DFT results

Task: estimate the r²SCAN+D3(BJ) result for Al4AsGa2P5 (P3m1).
Answer: harmonic mean of the directional hole effective masses 0.372 m_0